{"compound": "m-HfO2", "system": "lead at the hafnium position, charge -1, spin 1/2, about C1 symmetry, nucleus: O with 2 Hf at 2.02 to 2.04 Å and 1 Pb at 2.29 Å, 2.29 Å from the atom with the most spin", "method": "DD-PBE0 on HSE06 geometries", "remark": "this charge is never the stable one", "isotropic part of the ¹⁷O hyperfine tensor [MHz]": -22.9, "¹⁷O anisotropic HFCC A_aniso (A∥ = A_iso + 2A_aniso) [MHz]": -10.2, "eQV_zz/h at the ¹⁷O nucleus [MHz]": 1.24, "Voronoi atomic spin population ρ [electrons]": 0.062}
{"compound": "alpha-Al2O3", "system": "platinum at the aluminum position, charge -2, spin 1/2, about C1 symmetry, nucleus: O with 4 Al at 1.86 to 2.01 Å, 2.9 Å from the atom with the most spin", "method": "r²SCAN on HSE06 geometries", "remark": "this charge is never the stable one; in a test radical the isotropic part was over 25% off the all-electron value", "isotropic part of the ¹⁷O hyperfine tensor [MHz]": -21.8, "¹⁷O anisotropic HFCC A_aniso (A∥ = A_iso + 2A_aniso) [MHz]": -3.71}